Calculated properties

According to mBEEF, rhombohedral NaScS$_2$ (#166) has a cell volume per atom of 20.1 Å^3/atom.

At the HSE06 hybrid DFT level, monoclinic Be$_2$Zn$_2$TeSe$_3$ (#6) shows a calculated band-gap energy of 2.33 eV.